Relaxed structures from a DFT study of Mo substituting for Al at the Σ3 (111)[1-10] symmetric tilt grain boundary in CsCl-type IrAl

They can include metastable forms and reference structures, such as a clean host or a free molecule. Learned potentials proposed many of the starting structures, and made any amorphous part.

A periodic cell (Al63Ir64Mo), relaxed in r2SCAN:
128
Lattice="11.9744 0 0 0 11.9744 0 0 0 11.9744" pbc="T T T"
Ir 5.989 5.99 0
Ir 8.977 5.99 0
Ir 5.989 8.977 0
Ir 8.977 8.977 0
Mo 1.496 1.496 1.497
Al 4.504 1.497 1.497
Al 7.483 1.497 1.497
Al 10.462 1.496 1.497
Al 1.496 4.502 1.497
Al 4.5 4.502 1.497
Al 7.483 4.493 1.497
Al 10.466 4.502 1.497
Al 1.496 7.484 1.497
Al 4.489 7.484 1.497
Al 7.483 7.484 1.497
Al 10.477 7.484 1.497
Al 1.495 10.466 1.497
Al 4.5 10.466 1.497
Al 7.483 10.475 1.497
Al 10.466 10.466 1.497
Ir 3.014 3.01 3.017
Ir 5.991 2.996 2.997
Ir 8.975 2.996 2.997
Ir 11.953 3.01 3.016
Ir 2.995 5.99 2.996
Ir 5.989 5.99 2.995
Ir 8.977 5.99 2.995
Ir 11.971 5.989 2.996
Ir 2.995 8.978 2.996
Ir 5.989 8.977 2.995
Ir 8.977 8.977 2.994
Ir 11.971 8.977 2.996
Ir 3.014 11.957 3.015
Ir 5.991 11.972 2.997
Ir 8.975 11.972 2.997
Ir 11.953 11.958 3.017
Al 1.497 1.497 4.506
Al 4.501 1.497 4.502
Al 7.483 1.497 4.491
Al 10.465 1.497 4.503
Al 1.496 4.502 4.501
Al 4.501 4.503 4.501
Al 7.483 4.494 4.492
Al 10.465 4.503 4.502
Al 1.496 7.484 4.49
Al 4.49 7.484 4.491
Al 7.483 7.484 4.492
Al 10.476 7.484 4.491
Al 1.496 10.465 4.501
Al 4.501 10.465 4.502
Al 7.483 10.474 4.492
Al 10.466 10.465 4.502
Ir 5.99 -0.001 5.991
Ir 8.976 -0.001 5.991
Ir 2.995 2.996 5.993
Ir 5.99 2.994 5.991
Ir 8.976 2.994 5.991
Ir 11.971 2.997 5.992
Ir 2.993 5.99 5.991
Ir 5.987 5.989 5.989
Ir 8.978 5.989 5.989
Ir 11.973 5.99 5.991
Ir 2.993 8.977 5.991
Ir 5.987 8.979 5.989
Ir 8.978 8.979 5.989
Ir 11.973 8.977 5.991
Ir 2.996 11.972 5.993
Ir 11.971 11.971 5.993
Al 1.496 1.497 7.484
Al 4.491 1.497 7.485
Al 7.483 1.497 7.484
Al 10.475 1.497 7.484
Al 1.496 4.493 7.484
Al 4.491 4.494 7.485
Al 7.483 4.495 7.484
Al 10.475 4.494 7.484
Al 1.496 7.484 7.484
Al 4.492 7.484 7.485
Al 7.483 7.484 7.484
Al 10.474 7.484 7.484
Al 1.496 10.475 7.484
Al 4.491 10.474 7.484
Al 7.483 10.473 7.484
Al 10.475 10.474 7.484
Ir 5.99 -0.001 8.977
Ir 8.976 -0.001 8.977
Ir 2.995 2.996 8.976
Ir 5.99 2.994 8.977
Ir 8.976 2.994 8.977
Ir 11.971 2.996 8.976
Ir 2.993 5.991 8.978
Ir 5.987 5.989 8.98
Ir 8.979 5.989 8.98
Ir 11.973 5.99 8.978
Ir 2.993 8.978 8.978
Ir 5.987 8.979 8.98
Ir 8.979 8.979 8.98
Ir 11.973 8.977 8.978
Ir 2.995 11.971 8.976
Ir 11.971 11.972 8.975
Al 1.495 1.497 10.463
Al 4.502 1.497 10.467
Al 7.483 1.497 10.478
Al 10.465 1.497 10.467
Al 1.496 4.502 10.468
Al 4.501 4.503 10.467
Al 7.483 4.494 10.477
Al 10.465 4.503 10.467
Al 1.496 7.484 10.479
Al 4.49 7.484 10.478
Al 7.483 7.484 10.476
Al 10.476 7.484 10.478
Al 1.495 10.466 10.468
Al 4.501 10.465 10.468
Al 7.483 10.474 10.477
Al 10.466 10.465 10.467
Ir 3.013 3.01 11.952
Ir 5.991 2.996 11.972
Ir 8.975 2.996 11.972
Ir 11.952 3.011 11.954
Ir 2.995 5.99 11.973
Ir 11.971 5.99 11.973
Ir 2.995 8.978 11.973
Ir 11.971 8.977 11.973
Ir 3.014 11.958 11.953
Ir 5.991 11.972 11.972
Ir 8.975 11.971 11.972
Ir 11.952 11.957 11.952

A periodic cell (Al63Ir64Mo, net moment 2.5 μB), relaxed in r2SCAN:
128
Lattice="11.9744 0 0 0 11.9744 0 0 0 11.9744" pbc="T T T"
Ir 5.993 2.995 -0.001
Ir 8.973 2.995 -0.001
Ir 2.994 5.993 -0.001
Ir 5.99 5.99 0
Ir 8.977 5.99 0
Ir 11.972 5.992 -0.001
Ir 5.989 8.977 0
Ir 8.977 8.977 0
Ir 11.972 8.974 -0.001
Mo 1.496 1.497 1.497
Al 4.483 1.497 1.497
Al 7.483 1.497 1.497
Al 10.483 1.496 1.497
Al 1.496 4.483 1.497
Al 4.498 4.5 1.497
Al 7.483 4.491 1.497
Al 10.468 4.5 1.497
Al 1.496 7.484 1.497
Al 4.488 7.484 1.497
Al 7.483 7.484 1.497
Al 10.478 7.484 1.497
Al 1.495 10.484 1.497
Al 4.498 10.467 1.497
Al 7.483 10.476 1.497
Al 10.468 10.468 1.497
Ir 3.025 3.023 3.027
Ir 5.993 2.995 2.996
Ir 8.973 2.995 2.996
Ir 11.942 3.022 3.027
Ir 2.994 5.993 2.995
Ir 5.99 5.99 2.994
Ir 8.977 5.99 2.994
Ir 11.972 5.992 2.996
Ir 2.994 8.975 2.995
Ir 5.989 8.977 2.994
Ir 8.976 8.977 2.994
Ir 11.972 8.975 2.996
Ir 3.024 11.945 3.026
Ir 11.941 11.945 3.027
Ir 5.993 11.973 2.996
Ir 8.973 11.973 2.996
Al 1.496 1.496 4.485
Al 4.499 1.497 4.5
Al 7.483 1.497 4.49
Al 10.467 1.497 4.5
Al 1.496 4.5 4.499
Al 4.503 4.505 4.504
Al 7.483 4.492 4.491
Al 10.463 4.505 4.503
Al 1.496 7.484 4.489
Al 4.489 7.484 4.49
Al 7.483 7.484 4.492
Al 10.477 7.484 4.49
Al 1.496 10.467 4.499
Al 4.503 10.463 4.504
Al 7.483 10.476 4.49
Al 10.463 10.463 4.504
Ir 5.99 0 5.991
Ir 8.976 -0.001 5.991
Ir 2.994 2.995 5.995
Ir 5.99 2.994 5.991
Ir 8.976 2.994 5.991
Ir 11.972 2.995 5.995
Ir 2.993 5.99 5.991
Ir 5.988 5.989 5.989
Ir 8.978 5.989 5.989
Ir 11.973 5.99 5.991
Ir 2.993 8.978 5.991
Ir 5.988 8.979 5.989
Ir 8.978 8.979 5.989
Ir 11.973 8.977 5.991
Ir 2.994 11.973 5.994
Ir 11.972 11.973 5.995
Al 1.496 1.497 7.484
Al 4.489 1.497 7.485
Al 7.483 1.497 7.484
Al 10.477 1.497 7.484
Al 1.496 4.491 7.484
Al 4.489 4.492 7.485
Al 7.483 4.494 7.484
Al 10.476 4.492 7.484
Al 1.496 7.484 7.484
Al 4.491 7.484 7.485
Al 7.483 7.484 7.484
Al 10.475 7.484 7.484
Al 1.496 10.476 7.484
Al 4.49 10.476 7.484
Al 7.483 10.474 7.484
Al 10.477 10.476 7.484
Ir 5.99 0 8.977
Ir 8.976 -0.001 8.978
Ir 2.994 2.995 8.974
Ir 5.99 2.994 8.978
Ir 8.976 2.994 8.978
Ir 11.972 2.995 8.974
Ir 2.993 5.991 8.978
Ir 5.988 5.989 8.98
Ir 8.978 5.989 8.98
Ir 11.973 5.99 8.978
Ir 2.993 8.978 8.978
Ir 5.988 8.979 8.979
Ir 8.978 8.979 8.98
Ir 11.973 8.977 8.978
Ir 2.994 11.972 8.974
Ir 11.972 11.973 8.974
Al 1.495 1.497 10.484
Al 4.499 1.497 10.468
Al 7.483 1.497 10.479
Al 10.467 1.497 10.469
Al 1.496 4.5 10.47
Al 4.503 4.505 10.465
Al 7.483 4.492 10.478
Al 10.463 4.505 10.465
Al 1.496 7.484 10.48
Al 4.489 7.484 10.479
Al 7.483 7.484 10.477
Al 10.477 7.484 10.479
Al 1.495 10.467 10.47
Al 4.503 10.463 10.465
Al 7.483 10.476 10.478
Al 10.463 10.463 10.465
Ir 3.025 3.022 11.942
Ir 11.942 3.023 11.943
Ir 3.024 11.945 11.942
Ir 11.941 11.945 11.942
Ir 2.994 8.975 11.973
Ir 5.993 11.973 11.973
Ir 8.973 11.972 11.973

A periodic cell (Al63Ir64Mo), relaxed in r2SCAN with the first 20 atoms held:
128
Lattice="8.4672 0 0 4.2336 7.3328 0 0 0 28.9184" pbc="T T T"
Al 3.175 0.611 0
Al 7.409 0.611 0
Al 5.292 4.277 0
Al 9.526 4.277 0
Ir 3.175 3.055 1.289
Ir 7.409 3.055 1.289
Ir 5.292 6.722 1.289
Ir 9.526 6.722 1.289
Al 1.058 1.833 1.959
Al 5.292 1.833 1.959
Al 3.175 5.5 1.959
Al 7.409 5.5 1.959
Al 1.058 1.833 26.959
Al 5.292 1.833 26.959
Al 3.175 5.5 26.959
Al 7.409 5.5 26.959
Ir 3.175 3.055 27.63
Ir 7.409 3.055 27.63
Ir 5.292 6.722 27.63
Ir 9.526 6.722 27.63
Ir 3.175 0.611 2.97
Ir 7.408 0.611 2.97
Ir 5.291 4.278 2.969
Ir 9.525 4.278 2.97
Al 3.176 3.056 3.785
Al 7.409 3.056 3.786
Al 5.292 6.722 3.786
Al 9.526 6.722 3.786
Ir 1.059 1.834 4.663
Ir 5.293 1.834 4.663
Ir 3.176 5.501 4.663
Ir 7.409 5.5 4.663
Al 3.176 0.612 5.491
Al 7.41 0.612 5.493
Al 5.293 4.279 5.491
Al 9.527 4.279 5.491
Ir 3.177 3.057 6.379
Ir 7.41 3.056 6.38
Ir 5.293 6.724 6.38
Ir 9.527 6.724 6.38
Al 1.059 1.835 7.231
Al 5.295 1.835 7.231
Al 3.177 5.503 7.231
Al 7.411 5.501 7.231
Ir 3.177 0.612 8.083
Ir 7.411 0.613 8.09
Ir 5.295 4.28 8.083
Ir 9.527 4.28 8.083
Al 3.178 3.058 8.967
Al 7.412 3.057 8.975
Al 5.294 6.724 8.975
Al 9.529 6.724 8.975
Ir 1.063 1.837 9.803
Ir 5.293 1.837 9.803
Ir 3.178 5.5 9.803
Ir 7.412 5.502 9.8
Al 3.178 0.614 10.67
Al 7.412 0.614 10.682
Al 5.295 4.28 10.67
Al 9.529 4.28 10.67
Ir 3.18 3.059 11.514
Ir 7.412 3.071 11.505
Ir 5.306 6.718 11.505
Ir 9.518 6.718 11.505
Al 5.305 1.831 12.496
Al 9.521 1.831 12.495
Al 7.413 5.502 12.531
Al 11.646 5.513 12.496
Ir 7.413 0.615 13.177
Ir 3.179 0.657 13.161
Ir 5.259 4.259 13.162
Ir 9.567 4.259 13.161
Mo 3.178 3.057 14.459
Al 7.416 3.085 14.46
Al 5.322 6.713 14.459
Al 9.51 6.713 14.459
Ir 7.415 0.613 15.741
Ir 3.181 0.656 15.757
Ir 5.26 4.257 15.756
Ir 9.568 4.258 15.757
Al 5.306 1.83 16.422
Al 9.522 1.83 16.423
Al 7.414 5.502 16.387
Al 11.647 5.512 16.422
Ir 3.181 3.058 17.404
Ir 7.413 3.07 17.414
Ir 5.308 6.717 17.414
Ir 9.52 6.717 17.414
Al 3.18 0.613 18.249
Al 7.413 0.613 18.236
Al 5.297 4.279 18.249
Al 9.531 4.279 18.249
Ir 1.064 1.835 19.116
Ir 5.294 1.835 19.116
Ir 3.179 5.499 19.116
Ir 7.413 5.501 19.119
Al 7.413 3.056 19.944
Al 5.296 6.723 19.944
Al 9.53 6.723 19.944
Al 3.179 3.057 19.952
Ir 3.178 0.611 20.836
Ir 7.412 0.612 20.829
Ir 5.296 4.279 20.836
Ir 9.528 4.279 20.836
Al 1.06 1.834 21.687
Al 5.296 1.834 21.687
Al 3.178 5.502 21.687
Al 7.412 5.5 21.688
Ir 3.178 3.056 22.54
Ir 7.411 3.055 22.538
Ir 5.294 6.723 22.538
Ir 9.528 6.723 22.538
Al 3.177 0.612 23.428
Al 7.411 0.612 23.425
Al 5.294 4.278 23.428
Al 9.527 4.278 23.428
Ir 1.059 1.833 24.256
Ir 5.293 1.833 24.256
Ir 3.176 5.5 24.256
Ir 7.41 5.5 24.255
Al 3.176 3.056 25.134
Al 7.41 3.056 25.133
Al 5.293 6.722 25.133
Al 9.527 6.722 25.133
Ir 3.175 0.611 25.949
Ir 7.409 0.611 25.948
Ir 5.292 4.277 25.949
Ir 9.525 4.277 25.949

A periodic cell (Al63Ir64Mo), relaxed in r2SCAN with the first 20 atoms held:
128
Lattice="8.4672 0 0 4.2336 7.3328 0 0 0 28.9184" pbc="T T T"
Al 3.175 0.611 0
Al 7.409 0.611 0
Al 5.292 4.277 0
Al 9.526 4.277 0
Ir 3.175 3.055 1.289
Ir 7.409 3.055 1.289
Ir 5.292 6.722 1.289
Ir 9.526 6.722 1.289
Al 1.058 1.833 1.959
Al 5.292 1.833 1.959
Al 3.175 5.5 1.959
Al 7.409 5.5 1.959
Al 1.058 1.833 26.959
Al 5.292 1.833 26.959
Al 3.175 5.5 26.959
Al 7.409 5.5 26.959
Ir 3.175 3.055 27.63
Ir 7.409 3.055 27.63
Ir 5.292 6.722 27.63
Ir 9.526 6.722 27.63
Ir 3.176 0.611 2.968
Ir 7.408 0.611 2.968
Ir 5.291 4.277 2.967
Ir 9.526 4.278 2.968
Al 3.176 3.056 3.781
Al 7.41 3.056 3.781
Al 5.293 6.723 3.781
Al 9.527 6.722 3.783
Ir 1.06 1.834 4.66
Ir 5.293 1.834 4.66
Ir 3.176 5.501 4.66
Ir 7.41 5.501 4.66
Al 3.178 0.612 5.486
Al 7.411 0.612 5.486
Al 5.294 4.279 5.483
Al 9.528 4.28 5.486
Ir 3.177 3.057 6.373
Ir 7.412 3.057 6.373
Ir 5.295 6.725 6.373
Ir 9.528 6.724 6.378
Al 1.061 1.835 7.226
Al 5.296 1.834 7.223
Al 3.177 5.503 7.223
Al 7.413 5.503 7.223
Ir 3.178 0.614 8.078
Ir 7.413 0.614 8.079
Ir 5.296 4.28 8.072
Ir 9.53 4.279 8.078
Al 3.176 3.056 8.955
Al 7.417 3.056 8.955
Al 5.296 6.729 8.955
Al 9.53 6.725 8.977
Ir 1.064 1.837 9.829
Ir 5.297 1.834 9.791
Ir 3.178 5.504 9.791
Ir 7.416 5.504 9.791
Al 5.297 4.281 10.643
Al 3.188 0.611 10.66
Al 7.407 0.611 10.659
Al 9.531 4.29 10.66
Ir 3.212 3.077 11.476
Ir 7.382 3.078 11.477
Ir 5.298 6.688 11.477
Ir 9.532 6.726 11.538
Al 5.297 1.841 12.511
Al 3.184 5.5 12.511
Al 7.41 5.501 12.51
Mo 1.063 1.836 12.579
Ir 5.298 4.281 13.149
Ir 3.142 0.637 13.162
Ir 7.453 0.637 13.165
Ir 9.531 4.237 13.162
Al 3.205 3.073 14.511
Al 7.388 3.074 14.512
Al 5.298 6.695 14.512
Al 9.527 6.723 14.558
Ir 5.295 4.279 15.75
Ir 3.194 0.603 15.766
Ir 7.393 0.602 15.765
Ir 9.528 4.298 15.766
Al 1.061 1.835 16.421
Al 5.295 1.834 16.434
Al 3.177 5.502 16.434
Al 7.413 5.502 16.434
Ir 3.176 3.056 17.432
Ir 7.414 3.056 17.431
Ir 5.295 6.726 17.431
Ir 9.529 6.724 17.445
Al 5.295 4.279 18.249
Al 3.178 0.613 18.256
Al 7.412 0.613 18.256
Al 9.529 4.279 18.256
Ir 1.061 1.835 19.129
Ir 5.295 1.836 19.13
Ir 3.179 5.5 19.13
Ir 7.41 5.501 19.13
Al 3.178 3.057 19.957
Al 7.411 3.057 19.957
Al 5.294 6.723 19.957
Al 9.528 6.723 19.963
Ir 3.177 0.613 20.844
Ir 7.412 0.613 20.844
Ir 5.294 4.279 20.844
Ir 9.528 4.278 20.844
Al 1.06 1.834 21.696
Al 5.294 1.835 21.696
Al 3.177 5.501 21.696
Al 7.41 5.501 21.696
Ir 3.177 3.056 22.547
Ir 7.41 3.056 22.547
Ir 5.293 6.723 22.547
Ir 9.527 6.723 22.548
Al 3.176 0.612 23.433
Al 7.41 0.612 23.433
Al 5.293 4.278 23.433
Al 9.527 4.278 23.433
Ir 1.059 1.834 24.261
Ir 5.293 1.834 24.261
Ir 3.176 5.5 24.261
Ir 7.41 5.5 24.261
Al 3.176 3.056 25.137
Al 7.409 3.056 25.136
Al 5.293 6.722 25.136
Al 9.526 6.722 25.136
Ir 3.175 0.611 25.953
Ir 7.409 0.611 25.952
Ir 5.292 4.277 25.953
Ir 9.525 4.278 25.953

A slab (Al63Ir64Mo), relaxed in r2SCAN with the first 20 atoms held:
128
Lattice="8.4672 0 0 4.2336 7.3328 0 0 0 40.12" pbc="T T F"
Al 5.289 1.839 17.598
Al 9.523 1.839 17.598
Al 7.406 5.506 17.598
Al 11.639 5.506 17.598
Ir 3.172 3.061 18.259
Ir 7.406 3.061 18.259
Ir 5.289 6.728 18.259
Ir 9.523 6.728 18.259
Al 3.172 0.617 19.563
Al 7.406 0.617 19.563
Al 5.289 4.283 19.563
Al 9.523 4.283 19.563
Ir 3.172 3.061 20.841
Ir 7.406 3.061 20.841
Ir 5.289 6.728 20.841
Ir 9.523 6.728 20.841
Al 5.289 1.839 21.519
Al 9.523 1.839 21.519
Al 7.406 5.506 21.519
Al 11.639 5.506 21.519
Ir 3.173 0.619 6.495
Ir 7.406 0.619 6.495
Ir 5.289 4.285 6.495
Ir 9.523 4.285 6.495
Al 5.289 1.839 7.071
Al 9.523 1.839 7.071
Al 7.406 5.506 7.071
Al 11.64 5.506 7.071
Ir 3.173 3.062 8.056
Ir 7.406 3.062 8.056
Ir 5.289 6.728 8.056
Ir 9.523 6.728 8.056
Al 3.173 0.617 8.883
Al 7.406 0.617 8.883
Al 5.289 4.283 8.883
Al 9.523 4.283 8.883
Ir 5.289 1.839 9.763
Ir 9.523 1.839 9.763
Ir 7.406 5.506 9.763
Ir 11.64 5.506 9.763
Al 3.173 3.061 10.568
Al 7.406 3.061 10.568
Al 5.289 6.727 10.568
Al 9.523 6.727 10.568
Ir 3.173 0.617 11.48
Ir 7.406 0.617 11.48
Ir 5.289 4.283 11.48
Ir 9.523 4.283 11.48
Al 5.289 1.838 12.322
Al 9.523 1.838 12.322
Al 7.406 5.505 12.322
Al 11.64 5.505 12.322
Ir 3.173 3.061 13.177
Ir 7.406 3.061 13.177
Ir 5.289 6.727 13.177
Ir 9.523 6.727 13.177
Al 3.172 0.616 14.062
Al 7.406 0.616 14.062
Al 5.289 4.283 14.062
Al 9.523 4.283 14.062
Ir 5.289 1.839 14.891
Ir 9.523 1.839 14.891
Ir 7.406 5.505 14.891
Ir 11.64 5.505 14.891
Al 3.172 3.061 15.764
Al 7.406 3.061 15.764
Al 5.289 6.727 15.764
Al 9.523 6.727 15.764
Ir 3.173 0.617 16.582
Ir 7.406 0.617 16.582
Ir 5.289 4.284 16.583
Ir 9.523 4.284 16.582
Ir 3.172 0.617 22.525
Ir 7.406 0.618 22.525
Ir 5.289 4.284 22.525
Ir 9.523 4.284 22.525
Al 3.171 3.06 23.338
Al 7.406 3.06 23.338
Al 5.289 6.728 23.338
Al 9.523 6.727 23.339
Ir 5.289 1.839 24.22
Ir 9.522 1.839 24.222
Ir 7.406 5.506 24.22
Ir 11.639 5.506 24.22
Al 3.172 0.616 25.048
Al 7.405 0.616 25.048
Al 5.289 4.283 25.045
Al 9.522 4.283 25.048
Ir 3.17 3.059 25.932
Ir 7.407 3.059 25.932
Ir 5.289 6.729 25.932
Ir 9.522 6.727 25.937
Al 5.289 1.838 26.788
Al 9.522 1.838 26.803
Al 7.405 5.504 26.788
Al 11.639 5.504 26.788
Ir 3.169 0.617 27.644
Ir 7.408 0.617 27.644
Ir 5.289 4.282 27.636
Ir 9.522 4.279 27.644
Al 3.165 3.056 28.506
Al 7.412 3.056 28.507
Al 5.289 6.734 28.506
Al 9.522 6.726 28.52
Ir 5.289 1.839 29.354
Ir 9.522 1.837 29.425
Ir 7.404 5.503 29.354
Ir 11.641 5.503 29.354
Al 3.178 0.612 30.247
Al 7.399 0.612 30.247
Al 5.289 4.281 30.23
Al 9.522 4.289 30.247
Ir 3.186 3.068 31.031
Ir 7.392 3.068 31.031
Ir 5.288 6.709 31.031
Ir 9.522 6.726 31.06
Al 5.288 1.836 32.136
Al 7.406 5.504 32.136
Al 11.638 5.505 32.136
Mo 9.522 1.838 32.302
Ir 3.183 0.607 32.739
Ir 7.393 0.607 32.739
Ir 5.288 4.281 32.727
Ir 9.523 4.298 32.74
Al 3.243 3.1 33.614
Al 7.334 3.101 33.614
Al 5.288 6.643 33.615
Al 9.522 6.73 33.652

A slab (Al63Ir64Mo), relaxed in r2SCAN with the first 20 atoms held:
128
Lattice="8.4672 0 0 4.2336 7.3328 0 0 0 40.12" pbc="T T F"
Al 5.289 1.839 17.598
Al 9.523 1.839 17.598
Al 7.406 5.506 17.598
Al 11.639 5.506 17.598
Ir 3.172 3.061 18.259
Ir 7.406 3.061 18.259
Ir 5.289 6.728 18.259
Ir 9.523 6.728 18.259
Al 3.172 0.617 19.563
Al 7.406 0.617 19.563
Al 5.289 4.283 19.563
Al 9.523 4.283 19.563
Ir 3.172 3.061 20.841
Ir 7.406 3.061 20.841
Ir 5.289 6.728 20.841
Ir 9.523 6.728 20.841
Al 5.289 1.839 21.519
Al 9.523 1.839 21.519
Al 7.406 5.506 21.519
Al 11.639 5.506 21.519
Ir 3.104 0.655 6.48
Ir 7.473 0.655 6.48
Ir 9.522 4.203 6.481
Ir 5.288 4.282 6.521
Mo 9.522 1.837 6.926
Al 5.289 1.824 7.052
Al 7.417 5.51 7.051
Al 11.627 5.51 7.051
Ir 3.206 3.079 8.044
Ir 7.371 3.079 8.044
Ir 5.289 6.687 8.044
Ir 9.522 6.726 8.021
Al 3.184 0.608 8.883
Al 7.394 0.608 8.883
Al 5.289 4.281 8.915
Al 9.522 4.295 8.884
Ir 9.522 1.837 9.718
Ir 5.289 1.845 9.765
Ir 3.179 5.5 9.765
Ir 7.398 5.5 9.765
Al 9.522 6.725 10.549
Al 3.168 3.057 10.569
Al 7.409 3.057 10.569
Al 5.289 6.729 10.569
Ir 3.171 0.616 11.474
Ir 7.407 0.616 11.474
Ir 5.289 4.281 11.494
Ir 9.522 4.28 11.474
Al 5.289 1.838 12.321
Al 9.522 1.838 12.315
Al 7.405 5.504 12.321
Al 11.64 5.504 12.321
Ir 3.169 3.058 13.177
Ir 7.409 3.058 13.177
Ir 5.289 6.73 13.177
Ir 9.522 6.727 13.17
Al 3.172 0.616 14.06
Al 7.406 0.616 14.06
Al 5.289 4.282 14.064
Al 9.523 4.282 14.06
Ir 5.289 1.838 14.89
Ir 9.522 1.839 14.892
Ir 7.407 5.506 14.889
Ir 11.639 5.506 14.889
Al 3.171 3.06 15.764
Al 7.406 3.06 15.764
Al 5.289 6.728 15.764
Al 9.523 6.727 15.762
Ir 3.173 0.617 16.582
Ir 7.405 0.617 16.582
Ir 5.289 4.284 16.582
Ir 9.523 4.285 16.582
Ir 3.172 0.617 22.521
Ir 7.406 0.617 22.521
Ir 5.289 4.283 22.521
Ir 9.523 4.283 22.521
Al 3.172 3.06 23.339
Al 7.406 3.06 23.339
Al 5.289 6.726 23.339
Al 9.523 6.726 23.339
Ir 5.289 1.838 24.214
Ir 9.523 1.838 24.214
Ir 7.406 5.504 24.214
Ir 11.639 5.504 24.214
Al 3.172 0.615 25.048
Al 7.406 0.615 25.048
Al 5.289 4.281 25.048
Al 9.523 4.281 25.048
Ir 3.172 3.059 25.925
Ir 7.406 3.059 25.925
Ir 5.289 6.725 25.925
Ir 9.523 6.725 25.925
Al 5.289 1.836 26.792
Al 9.522 1.836 26.792
Al 7.406 5.502 26.792
Al 11.639 5.502 26.792
Ir 3.172 0.613 27.633
Ir 7.406 0.613 27.633
Ir 5.289 4.279 27.633
Ir 9.523 4.279 27.633
Al 3.172 3.057 28.51
Al 7.406 3.057 28.51
Al 5.289 6.724 28.51
Al 9.523 6.723 28.51
Ir 5.289 1.834 29.348
Ir 9.522 1.834 29.348
Ir 7.406 5.5 29.348
Ir 11.639 5.5 29.348
Al 3.172 0.613 30.261
Al 7.406 0.613 30.261
Al 5.289 4.279 30.261
Al 9.522 4.279 30.261
Ir 3.172 3.056 31.019
Ir 7.406 3.056 31.019
Ir 5.289 6.722 31.019
Ir 9.522 6.723 31.019
Al 5.289 1.836 32.159
Al 9.522 1.836 32.159
Al 7.406 5.502 32.159
Al 11.639 5.502 32.159
Ir 3.172 0.614 32.749
Ir 7.406 0.614 32.749
Ir 5.289 4.28 32.749
Ir 9.522 4.28 32.749
Al 3.172 3.055 33.624
Al 7.406 3.055 33.624
Al 5.289 6.721 33.624
Al 9.522 6.721 33.624

A slab (Al63Ir64Mo), relaxed in r2SCAN with the first 20 atoms held:
128
Lattice="8.4672 0 0 4.2336 7.3328 0 0 0 40.12" pbc="T T F"
Al 5.289 1.839 17.598
Al 9.523 1.839 17.598
Al 7.406 5.506 17.598
Al 11.639 5.506 17.598
Ir 3.172 3.061 18.259
Ir 7.406 3.061 18.259
Ir 5.289 6.728 18.259
Ir 9.523 6.728 18.259
Al 3.172 0.617 19.563
Al 7.406 0.617 19.563
Al 5.289 4.283 19.563
Al 9.523 4.283 19.563
Ir 3.172 3.061 20.841
Ir 7.406 3.061 20.841
Ir 5.289 6.728 20.841
Ir 9.523 6.728 20.841
Al 5.289 1.839 21.519
Al 9.523 1.839 21.519
Al 7.406 5.506 21.519
Al 11.639 5.506 21.519
Ir 3.171 0.616 6.401
Ir 7.405 0.602 6.496
Ir 5.276 4.289 6.496
Ir 9.534 4.289 6.496
Al 11.638 5.504 6.913
Al 5.321 1.857 6.983
Al 9.488 1.857 6.983
Al 7.405 5.466 6.982
Ir 3.171 3.101 8.029
Ir 5.252 6.705 8.029
Ir 9.558 6.705 8.029
Ir 7.405 3.06 8.072
Mo 3.171 0.615 8.671
Al 7.405 0.622 8.883
Al 5.294 4.278 8.883
Al 9.516 4.278 8.883
Ir 5.284 1.836 9.74
Ir 9.525 1.836 9.74
Ir 7.405 5.508 9.739
Ir 11.639 5.504 9.755
Al 3.171 3.064 10.57
Al 7.405 3.059 10.584
Al 5.284 6.724 10.569
Al 9.526 6.724 10.569
Ir 3.171 0.616 11.466
Ir 7.405 0.622 11.473
Ir 5.294 4.279 11.473
Ir 9.516 4.279 11.473
Al 5.286 1.837 12.321
Al 9.524 1.837 12.321
Al 7.405 5.507 12.32
Al 11.639 5.504 12.315
Ir 3.172 3.062 13.171
Ir 7.405 3.061 13.178
Ir 5.288 6.726 13.171
Ir 9.523 6.726 13.171
Al 3.172 0.617 14.056
Al 7.405 0.616 14.061
Al 5.288 4.283 14.061
Al 9.522 4.283 14.061
Ir 5.288 1.839 14.887
Ir 9.523 1.839 14.887
Ir 7.405 5.506 14.887
Ir 11.639 5.506 14.885
Al 3.172 3.061 15.764
Al 7.405 3.061 15.767
Al 5.289 6.727 15.764
Al 9.523 6.727 15.764
Ir 3.172 0.618 16.577
Ir 7.406 0.617 16.578
Ir 5.288 4.284 16.578
Ir 9.523 4.284 16.578
Ir 3.172 0.616 22.522
Ir 7.406 0.617 22.521
Ir 5.289 4.283 22.521
Ir 9.523 4.283 22.521
Al 3.172 3.059 23.339
Al 7.406 3.059 23.339
Al 5.289 6.726 23.339
Al 9.523 6.726 23.339
Ir 5.289 1.837 24.214
Ir 9.523 1.837 24.214
Ir 7.406 5.504 24.214
Ir 11.639 5.504 24.214
Al 3.172 0.614 25.048
Al 7.406 0.614 25.048
Al 5.289 4.281 25.048
Al 9.523 4.281 25.048
Ir 3.172 3.058 25.925
Ir 7.406 3.058 25.925
Ir 5.289 6.724 25.925
Ir 9.523 6.724 25.925
Al 5.289 1.835 26.792
Al 9.523 1.835 26.792
Al 7.406 5.502 26.792
Al 11.639 5.502 26.792
Ir 3.172 0.612 27.633
Ir 7.406 0.612 27.633
Ir 5.289 4.279 27.633
Ir 9.523 4.279 27.633
Al 3.172 3.056 28.511
Al 7.406 3.056 28.511
Al 5.289 6.722 28.511
Al 9.523 6.722 28.511
Ir 5.289 1.833 29.348
Ir 9.523 1.833 29.348
Ir 7.406 5.499 29.348
Ir 11.639 5.499 29.348
Al 3.172 0.611 30.261
Al 7.406 0.611 30.261
Al 5.289 4.278 30.261
Al 9.523 4.278 30.261
Ir 3.172 3.055 31.019
Ir 7.406 3.055 31.019
Ir 5.289 6.721 31.019
Ir 9.523 6.721 31.019
Al 5.289 1.834 32.159
Al 9.523 1.834 32.159
Al 7.406 5.501 32.159
Al 11.639 5.501 32.159
Ir 3.172 0.613 32.75
Ir 7.406 0.613 32.75
Ir 5.289 4.279 32.75
Ir 9.523 4.279 32.75
Al 3.172 3.053 33.625
Al 7.406 3.053 33.625
Al 5.289 6.72 33.625
Al 9.523 6.72 33.625
